{"compound": "Li3AgSc4Se8", "space_group": "P-3m1", "method": "AM05", "remark": "doubtful: it includes the strain energy of another functional's geometry", "formation energy [eV/atom]": -1.53}